According to LDA, a 2D form of HfTa2SnSe8 [P2/m] (1-layer-thick film) (remark: doubtful: it includes the strain energy of another functional's geometry) has a formation energy of -0.7 eV/atom.
At the optB86b-vdW level, the delta-Cr (111) surface (slab thickness = 6.8 Å) shows a N(E) within ~0.2 eV of EF of 1.222 states/eV per atom.
At the HLE17 level, the Ge2Si (100) surface [P21] (11.7 Å thick hydrogen-passivated film) shows an electron affinity χ of 4.9 eV.
According to PBEsol+D3(BJ), a neutral Cs-site vacancy (VCs) in Cs2TeCl4Br2 [I4/mmm] (36-atom simulation cell) (remark: doubtful) has a net spin magnetic moment per cell of 0.000 μ_B and a largest local magnetic moment (spin contribution) of 0.000 μ_B.
At the HISS level, a slab model of the (10-10) surface of RuCoCu (~9 Å thick, outermost Cu replaced by Pt) shows a computed VBM–CBM gap of 0.0 eV.
At the MACE-MPA-0 (machine-learned potential) level, V3Cr [P4/mmm] shows an incompressibility of 229 GPa.
According to PBEsol, HfZr4C4N [I4/mmm] has a N(E) within ~0.2 eV of EF of 0.169 states/eV per atom.
At the PET-OMat-S (machine-learned potential) level, BaSr2RhO5 [Immm] shows a cell volume per atom of 16 A^3/atom.
At the LDA level, the Sc3GeS2 (11-20) surface [P-3m1] (slab thickness = 5.6 Å) (remark: doubtful: it includes the strain energy of another functional's geometry) shows a surface formation energy of 1.5 J m⁻².
According to r2SCAN, Cd4HgS2Se3 [Cm] has a reciprocal of the direction-averaged inverse hole effective mass of 0.227 m₀ and a formation energy referenced to the Cm phases of Cd5S2Se3 and Hg5S2Se3 of 3.588 meV atom⁻¹.
At the HSE06 level, the (110) surface of Nb2CN [Cmc21] (8.2 Å film) shows an electron work function of 2.8 eV.
According to PBEsol, Li2ZnSiS4 [C2] has a lattice constant a of 7.825 Å, a lattice parameter b of 9.957 Å, a c-axis length of 5.534 Å, a ρ_calc of 2.566 g/cm3, an average distance from each atom to its closest neighbor of 2.230 Å and a mean Si–neighbor distance (4 nearest neighbors) of 2.135 Å.
According to r2SCAN, the neutral F interstitial (F_i) in CdZnO2 [Cmmm] (32-atom simulation cell) has a largest displacement magnitude among host-lattice atoms of 1.541 Å.
At the PBEsol level, Sc3Ru2PdIn3 [P-62m] shows a cell volume per atom of 18 A^3/atom.
According to OFR2, Y6NiSiGe [P-6] has a formation energy of -0.5 eV/atom.
According to PBEsol+DMFT, Zr6VNiO2 [Amm2] has a largest screened d-shell local moment in the paramagnetic phase of 1.016 μ_B, a largest instantaneous d-shell magnetic moment of 2.147 μ_B and a quasiparticle mass enhancement of 1.399.